Calculated properties

r²SCAN+U gives LiNbO3-type ScFeO<sub>3</sub> a largest altermagnetic splitting of 0.14 eV and a lead of the best altermagnetic order over the best other of 53.1 meV per magnetic atom.

r²SCAN+U gives CrF<sub>3</sub> (chromium(III) fluoride) (P4<sub>2</sub>/mnm) a largest altermagnetic splitting of 0.12 eV, a mean altermagnetic splitting of 0.016 eV and a lead of the best altermagnetic order over the best other of 3.9 meV per magnetic atom.

r²SCAN gives FeVO<sub>4</sub> (iron vanadate) (I4<sub>1</sub>md) a largest altermagnetic splitting of 0.81 eV, a mean altermagnetic splitting of 0.162 eV and a lead of the best altermagnetic order over the best other of 32.8 meV per magnetic atom.

r²SCAN predicts that ZnCu<sub>2</sub>SrO<sub>4</sub> (I4mm) has a largest altermagnetic splitting of 0.40 eV, a mean altermagnetic splitting of 0.166 eV and a lead of the best altermagnetic order over the best other of 1.2 meV per magnetic atom.

r²SCAN predicts that TcF4 (Cmce) has a largest altermagnetic splitting of 0.09 eV, a mean altermagnetic splitting of 0.017 eV and a lead of the best altermagnetic order over the best other of 0.0 meV per magnetic atom.

r²SCAN+U+rVV10 gives CoO (cobalt(II) oxide) (P6<sub>3</sub>/mmc) a largest altermagnetic splitting of 0.47 eV, a mean altermagnetic splitting of 0.086 eV and a lead of the best altermagnetic order over the best other of 39.7 meV per magnetic atom.

r²SCAN gives AuFeS<sub>2</sub> (I-42d) a largest altermagnetic splitting of 0.20 eV, a mean altermagnetic splitting of 0.033 eV and a lead of the best altermagnetic order over the best other of 151.3 meV per magnetic atom.

r²SCAN+U+rVV10 gives Co4I3Br3Cl2 (P2) a largest altermagnetic splitting of 0.23 eV, a mean altermagnetic splitting of 0.046 eV and a lead of the best altermagnetic order over the best other of 5.7 meV per magnetic atom.

r²SCAN gives rutile manganese(II) fluoride a largest altermagnetic splitting of 0.20 eV, a mean altermagnetic splitting of 0.048 eV and a lead of the best altermagnetic order over the best other of 7.4 meV per magnetic atom.

r²SCAN+rVV10 predicts that MoCrBr<sub>6</sub> (Fdd2) has a largest altermagnetic splitting of 0.65 eV, a mean altermagnetic splitting of 0.115 eV and a lead of the best altermagnetic order over the best other of 0.6 meV per magnetic atom.

r²SCAN+rVV10 gives Mn<sub>2</sub>MgTe<sub>3</sub> (P6<sub>3</sub>/mcm) a largest altermagnetic splitting of 0.87 eV, a mean altermagnetic splitting of 0.152 eV and a lead of the best altermagnetic order over the best other of 8.6 meV per magnetic atom.

r²SCAN gives IrFe<sub>3</sub>O<sub>6</sub> (Pc) a largest altermagnetic splitting of 0.27 eV, a mean altermagnetic splitting of 0.043 eV and a lead of the best altermagnetic order over the best other of 71.8 meV per magnetic atom.

r²SCAN+rVV10 predicts that TaMn<sub>2</sub>As<sub>2</sub>F<sub>3</sub> (Cm) has a largest altermagnetic splitting of 0.20 eV, a mean altermagnetic splitting of 0.052 eV and a lead of the best altermagnetic order over the best other of 3.9 meV per magnetic atom.

r²SCAN+U gives CsCuVF6 (C2/c) a largest altermagnetic splitting of 0.31 eV, a mean altermagnetic splitting of 0.042 eV and a lead of the best altermagnetic order over the best other of 3.4 meV per magnetic atom.

r²SCAN+U predicts that MnLiF<sub>3</sub> (R3c) has a largest altermagnetic splitting of 0.04 eV and a lead of the best altermagnetic order over the best other of 4.9 meV per magnetic atom.

r²SCAN+U gives FeMn<sub>2</sub>Cl<sub>6</sub> (P-42<sub>1</sub>m) a largest altermagnetic splitting of 0.42 eV, a mean altermagnetic splitting of 0.074 eV and a lead of the best altermagnetic order over the best other of 0.0 meV per magnetic atom.

r²SCAN gives CoCuTlS<sub>2</sub> (Cc) a largest altermagnetic splitting of 0.36 eV, a mean altermagnetic splitting of 0.077 eV and a lead of the best altermagnetic order over the best other of 34.6 meV per magnetic atom.

r²SCAN predicts that Cu<sub>3</sub>PbO<sub>4</sub> (Imma) has a largest altermagnetic splitting of 0.16 eV, a mean altermagnetic splitting of 0.020 eV and a lead of the best altermagnetic order over the best other of 3.8 meV per magnetic atom.

r²SCAN+U predicts that LiCoMnF6 (P42nm) has a largest altermagnetic splitting of 0.44 eV, a mean altermagnetic splitting of 0.064 eV and a lead of the best altermagnetic order over the best other of 3.4 meV per magnetic atom.

r²SCAN+U predicts that FeCl2F (C2/c) has a largest altermagnetic splitting of 0.28 eV, a mean altermagnetic splitting of 0.048 eV and a lead of the best altermagnetic order over the best other of 43.5 meV per magnetic atom.

r²SCAN+U gives orthorhombic LaFeO3 (Pnma) a largest altermagnetic splitting of 0.09 eV, a mean altermagnetic splitting of 0.012 eV and a lead of the best altermagnetic order over the best other of 33.1 meV per magnetic atom.

r²SCAN+U predicts that FeCO3 (C2/c) has a largest altermagnetic splitting of 0.11 eV, a mean altermagnetic splitting of 0.025 eV and a lead of the best altermagnetic order over the best other of 2.8 meV per magnetic atom.

r²SCAN gives RuCuLa<sub>2</sub>O<sub>6</sub> (P2<sub>1</sub>/m) a largest altermagnetic splitting of 0.07 eV, a mean altermagnetic splitting of 0.007 eV and a lead of the best altermagnetic order over the best other of 0.4 meV per magnetic atom.

r²SCAN+U predicts that CoBrF (I212121) has a largest altermagnetic splitting of 0.38 eV, a mean altermagnetic splitting of 0.063 eV and a lead of the best altermagnetic order over the best other of 2.5 meV per magnetic atom.